formula	space group	functional	ΔH_mix relative to ScInAl₂O₆ (R3) and ScInGa₂O₆ (R3) [meV atom⁻¹]
ScInAlGaO₆	R3	PBE	1.743